DFT results

- rutile TiO2 with 1 Ti replaced by In and 1 by Sb in a supercell of 8 formula units, lowest-energy configuration found, relaxed to zero stress, space group Cm: r2SCAN+rVV10 (remark: not checked against measurements) ⟨Ti–X⟩ bond length 1.953 Å, length of the shortest bond to any titanium atom 1.865 Å, CN_eff(Ti) 5.7, largest titanium shift from the ideal position 0.16 Å, ⟨Sb–X⟩ bond length 1.982 Å, length of the shortest bond to any antimony atom 1.969 Å
- three-coordinated Si defect (2 × Si, 1 × O neighbors) near the interface of Si(001) with Al2O3, at a depth of 0.6 Å in Si, measured from interface 2 between its lower (001) face and Al2O3: HISS (remark: one site in one model; the same calculation in HSE06 failed its lab check) +1/0 CTL with respect to the VBM of Si 0.41 eV, 0/-1 CTL with respect to the VBM of Si 0.78 eV
- bare TiN (100) substrate, Cl atom (bonded to Ti of the surface) of reacted SiHCl3 (split into Cl2HSi (on Ti) and Cl (on Ti)), adsorbate coverage of 0.86 per nm²: RPBE ΔSCF on r2SCAN+rVV10 geometries (remark: not checked against measurements; other products may be lower) ΔEB(Cl 2p3/2) relative to Si-bonded Cl in SiHCl3 gas with the surface's pre-adsorption work function added -5.88 eV
- gas-phase negative ion formation via e⁻ + AuF2 → AuF⁻ + F: PBE0-D3(BJ)//ωB97X-D3(BJ) (remark: not checked against measurements; includes a large, rough spin-orbit shift) thermochemical threshold at 0 K 0.93 eV
- a-InGaZnO (In:Ga:Zn = 5:1:6), In atom (bonded to 4 O and 1 H; to 5 O without the defect; 2.00 Å from the defect) at an O vacancy holding one H (charge -1; as H on metal; the missing O was bonded to 2 In and 2 Zn; nearest metals Zn at 1.9 Å, In at 2.1 Å, In at 2.1 Å, Zn at 2.5 Å and In at 3.2 Å): HSE06 on r2SCAN geometries (remark: such values missed their lab check, which had only other elements; a learned potential made the glass; it may ionize in a larger cell; metals trap two of the electrons, and in HSE06 such forms are almost never as stable as charge +1) indium-115 quadrupolar coupling C_Q -265 MHz
- layered hexagonal (held flat) Al0.75Sc0.25N with Ge on 18.8% of the cation sites and compensating vacancies on 6.25% of the cation sites, stress-free, one quasi-random Al24Sc12Ge9N48 cell: r2SCAN+rVV10 CN_eff(Al) 4.3, mean interatomic distance from Al to its bonded neighbors 1.951 Å, CN_eff(Ge) 4.1, mean interatomic distance from Ge to its bonded neighbors 1.904 Å, CN_eff(Sc) 4.8, mean interatomic distance from Sc to its bonded neighbors 2.108 Å
- reaction 1/2 [CoCl2]2(g) + 3 SiH3N(CH3)2(g) → CoSi2(s) + 3 CH3NCH2(g) + SiCl2(g) + 6 H2(g): rev-vdW-DF2 (remark: this method missed its lab check, putting depositions too far uphill) electronic reaction energy ΔEr 1.74 eV, ΔG_rxn (200 °C, each gas at 1 bar) -2.68 eV, ΔG_rxn (300 °C, each gas at 1 bar) -3.44 eV, ΔG_rxn (400 °C, each gas at 1 bar) -4.22 eV
- Ga1 P1, V_P defect, charge -2, spin 1/2, about C2 symmetry, nucleus: Ga with 3 P at 2.41 to 2.57 Å and 1 Ga at 2.84 Å, with the most spin, mean of 2 alike: PBEsol on HSE06 geometries (remark: this charge is never the stable one; the isotropic part lacks core polarization) A_iso(⁶⁹Ga) 1262 MHz, dipolar hyperfine coupling T(⁶⁹Ga) (A∥ = A_iso + 2T) 16.5 MHz
- wurtzite-structure AlN with 16.7% of its cation sites occupied by B, (0001) layer biaxially strained by +1%, one Al40B8N48 quasirandom cell, no configurational averaging: r2SCAN+rVV10 average Born dynamical charge of Al transverse to the c axis 2.54 e, mean c-axis Born effective charge of Al 2.73 e, average Born dynamical charge of B transverse to the c axis 2.34 e, mean c-axis Born effective charge of B 2.30 e, average Born dynamical charge of N transverse to the c axis -2.50 e, mean c-axis Born effective charge of N -2.66 e
- cleavage of the B–O bond in the borosilicate glass model cluster B(OH)2-OSi(OH)3 by aqueous NH3, associative alternative to the lowest reaction path identified, at 1 M etchant with 3 more explicit waters: ωB97M-V/C-PCM//B3LYP-D4 (remark: this method missed its lab check) Gibbs energy of activation at 25 °C taken as the largest increase from the reactants or any preceding minimum 103.1 kJ/mol
- reaction of [VO2F(OH)]⁻ with HF in water to give [VO2F2]⁻ and H2O: r2SCAN-D4/SMD//B3LYP-D4 with no outer waters (remark: not checked against measurements, and ωB97M-V/SMD's mean absolute error on binding constants is 8.1 log units) log_10 K (25 °C) 6.8
- oxygen interstitial in a TaN(001)/amorphous HfO2/TaN(001) sandwich with 4.8 additional oxygen atoms per nm², N = 8.0×10¹³ cm⁻², 2.2 Å from the electrode's outermost plane at interface 1: r²SCAN (remark: one site in one model; only its sign was checked against measurements) change in electron barrier height, ΔΦB,n (positive = higher EWF) 0.13 eV
- adsorption system of InBr3 on hydroxylated Al2O3(0001) (α phase), 15.3 bridging OH nm^-2, molecular adsorption, coverage 0.73 nm⁻²: ωB97M-V//r2SCAN+rVV10 (remark: not checked against measurements; counts from the monomer, though the vapour can be largely dimers) adsorption energy, negative when adsorption is favourable -2.42 eV
- an interstitial O2 molecule in amorphous In-Ga oxide (In:Ga = 2:1), at a site beside a void where it rests at charge 0 as a triplet O2 molecule, with O bonded to no metal, and O bonded to In at 2.62 Å, Fermi level at the conduction band minimum, against O2 gas: r²SCAN (remark: a learned potential made the glass; not checked against measurements, and a related check on crystals missed; without dispersion; one site in one model) defect formation energy, q = 0 1.52 eV, defect formation energy, q = -1 1.05 eV, defect formation energy, q = -2 0.51 eV
- AlH(CH3)F adsorbed on Al-terminated γ-TiAl(110): RPBE//rev-vdW-DF2 (remark: the same calculation in rev-vdW-DF2 missed its lab check on binding energies) Gibbs free energy change on adsorption (harmonic) at 200 °C and 10 Pa 0.07 eV, Gibbs free energy change on adsorption (harmonic) at 300 °C and 10 Pa 0.33 eV, Gibbs free energy change on adsorption (harmonic) at 400 °C and 10 Pa 0.60 eV
- Ga2O3 with an amorphous structure, O atom (neighbours Ga at 1.88 Å (which has 4 O), Ga at 1.89 Å (4 O), Ga at 1.95 Å (5 O); 1.97 Å from the defect) at an O vacancy (charge +2; the missing O was bonded to 2 Ga; nearest metals Ga at 2.4 Å, Ga at 2.7 Å, Ga at 3.0 Å, Ga at 3.3 Å and Ga at 3.5 Å), spectral broadening 1 eV, measured ZnO peak used as the energy calibration standard: r2SCAN with half a core hole (remark: not checked against measurements; a learned potential made the glass) absolute height of the 1st of 3 peaks in the oxygen K-edge absorption spectrum 1.46 Mb, O K-edge XAS intensity at the top of peak 2 of 3 (as a cross section) 0.83 Mb, σ_peak (O K-edge XAS, peak 3 of 3) 0.81 Mb
- gas-phase dissociative ionization e⁻ + CuCl(thf) → Cu(thf) + Cl⁺ + 2 e⁻, thf: tetrahydrofuran: B2GP-PLYP-D3(BJ)//ωB97X-D3(BJ) (remark: not checked against measurements) thermochemical threshold at 0 K 17.77 eV
- elementary step SiH3F* → SiH3* + F* on the Si-terminated (011) surface of PtSi (axes b < a < c): harmonic transition-state theory on RPBE//rev-vdW-DF2 (remark: the reactant is unbound in this method, so this means little) log10 k_fwd (s⁻¹) at 200 °C 3.2, log10 k_fwd (s⁻¹) at 300 °C 4.7, log10 k_fwd (s⁻¹) at 400 °C 5.7
- Sb-substituted GaN in the rocksalt structure (Sb cation-site fraction 4.17%), zero stress, one Ga46Sb2N48 special quasirandom structure (SQS): r2SCAN+rVV10 (remark: an electronic state is unsure) CN_eff(Ga) 5.9, mean interatomic distance from Ga to its bonded neighbors 2.118 Å, CN_eff(Sb) 6.0, mean interatomic distance from Sb to its bonded neighbors 2.225 Å, CN_eff(N) 5.9, mean interatomic distance from N to its bonded neighbors 2.122 Å
- monoclinic HfO2, N_O defect, at the O site with 3 Hf neighbors (average distance 2.08 Å), spin moment 1 μB in the +4 charge state and 0 μB in the +3 charge state, with the +4 charge state in a metastable structure: r²SCAN (remark: it has rearranged away from the named sites; one charge is never the lowest (negative U); the host also self-traps holes; such barriers missed their lab check, and real ones can be far lower) hole capture barrier Eb (classical, CCD, initial charge state q = +3) 0.14 eV
- intermediate of the gas-phase oxidative addition MoCp(CO)(NO) + H2 → MoH2Cp(CO)(NO), total spin 0, having both the existing and the new bonds: ωB97X-D3(BJ) overall charge on the first reactant's atoms by Hirshfeld (stockholder) partitioning 0.00 e
- gas-phase reaction AlHCl2 → AlCl2 + H: PBE0-D3(BJ) (remark: not checked against measurements) bond dissociation enthalpy (BDE) at 298 K 331.1 kJ/mol, ΔS(298 K, 1 bar) for the reaction 116 J/(mol K)
- InGaZnO4 (amorphous, low density, 5.24 g/cm³), Zn atom (neighbours O at 1.97, 1.97 and 2.02 Å; H at 1.64 Å; nearest metal Zn at 3.10 Å; 1.64 Å from the defect) at interstitial H (charge -1; as H on metal; nearest metals Zn at 1.6 Å, In at 2.0 Å, Ga at 2.9 Å, Ga at 3.1 Å and In at 3.3 Å): HSE06 on r2SCAN geometries (remark: such values missed their lab check; a learned potential made the glass; usually not the lowest form at this charge) C_Q(⁶⁷Zn) 9.6 MHz, EFG tensor asymmetry 0.25
- diamond-cubic Ge in Fd-3m, interstitial Si: HSE shortest Si–Ge separation, defect charge 0 2.37 Å
- isolated system of one neutral beryllium atom and one neutral hafnium atom, zero of energy at infinitely separated atoms, lowest electronic state obtained: scalar-relativistic CCSD(T) (remark: not checked against measurements; lacks spin-orbit coupling, which matters here) pair potential V(r) at r = 1.3 Å 10.42 eV, pair potential V(r) at r = 1.4 Å 7.306 eV, pair potential V(r) at r = 1.5 Å 5.269 eV, pair potential V(r) at r = 1.6 Å 3.865 eV, pair potential V(r) at r = 1.8 Å 2.036 eV, pair potential V(r) at r = 2 Å 0.635 eV
- a-InGaZnO (In:Ga:Zn = 1:4:1), O atom (neighbours Ga at 1.83 Å (which has 4 O), Ga at 1.87 Å (4 O), Ga at 2.02 Å (6 O); 3.39 Å from the defect) at an O vacancy (charge +2; the missing O was bonded to 1 In and 2 Ga; nearest metals Ga at 2.6 Å, In at 2.7 Å, Ga at 3.1 Å, Ga at 3.3 Å and Zn at 3.4 Å): HSE06 on r2SCAN geometries (remark: such values missed their lab check; a learned potential made the glass; includes a lasting rearrangement of the glass; the sign means little, as η is near 1) NQCC C_Q for ¹⁷O -3.63 MHz, EFG tensor asymmetry 0.91
- HfO2/SiO2/strained-Si0.75Ge0.25(001) stack (Si in-plane lattice parameter), O atom (bonded to 2 Si at 1.63 to 1.67 Å with an angle of 141°; 3.4 Å from the defect's centre; 1.0 Å into the amorphous SiO2 from the Si0.75Ge0.25/SiO2 interface at the channel's upper face) at a Si dangling bond (backed by two Si and one Ge) (charge 0; spin moment 1 μB; 0.5 Å into the Si0.75Ge0.25 from the Si0.75Ge0.25/SiO2 interface at the channel's upper face) in a stack: HSE06 ΔSCF (remark: atoms' shifts narrowly missed their lab check; one small model of the interface; the alloy is an ordered stand-in; the mean of any spin-split line) defect-induced shift in the O 1s binding energy of the same atom -0.02 eV
- one boron atom incorporated on the tungsten sublattice of tetragonal WSi2 at 3.1 Å below the silicon-terminated (112) face, B shifts off the site during geometry optimization: rev-vdW-DF2 (remark: a host atom moved far off its site; metastable, as the impurity lies lower away from the site) h_B above the clean-surface top atomic plane -3.79 Å, off-center displacement of B 0.89 Å, distance between B and the closest Si atom 2.01 Å, distance between B and the closest W atom 2.42 Å, Bader net atomic charge Q(B) -1.22 e, greatest distance moved by a host atom 1.36 Å
- CuCl on Al-terminated theta-phase CuAl2(001) with a preadsorbed chlorine density of 5.5 × 10¹⁴ atoms/cm², surface cell area 1.46 nm²: r2SCAN+rVV10//rev-vdW-DF2 (remark: the same calculation in rev-vdW-DF2 missed its lab check on clean surfaces; the layer rearranges into a higher form than its reference, and a lower one may exist) surface binding energy of the adsorbate, Eb (negative if bound) -2.82 eV
- isolated system of one neutral silicon atom and one neutral argon atom, lowest-lying electronic state obtained: scalar-relativistic r2SCAN highest occupied molecular orbital energy at a separation of 0.15 Å -3.63 eV, highest occupied molecular orbital energy at a separation of 0.2 Å -2.18 eV, highest occupied molecular orbital energy at a separation of 0.25 Å -5.96 eV, highest occupied molecular orbital energy at a separation of 0.3 Å -7.91 eV, highest occupied molecular orbital energy at a separation of 0.35 Å -8.42 eV, highest occupied molecular orbital energy at a separation of 0.4 Å -5.44 eV
- Al2 Y1 in Fd-3m, V_Y defect: LAK + defect scattering theory (remark: not checked against measurements) residual resistivity increase per at.% of defects, dilute limit 44.2 μΩ cm per at.%
- the aqueous cleavage of the Si-N bond of Si(NHSiH3)2(NH2)-NH2 (a cluster model of silicon nitride) by water (helped by H2PO4⁻), 3 further explicit waters, etchant at 1 mol/L, associative path: ωB97M-V/C-PCM//B3LYP-D4 (remark: this method missed its lab check; the change with temperature is unreliable; ωB97M-V's Si-N barriers are far below those from measured etch rates) log10 of the per-bond transition state theory rate in s⁻¹ at 80 °C in 1 M etchant 4.5, log10 of the per-bond transition state theory rate in s⁻¹ at 160 °C in 1 M etchant 4.2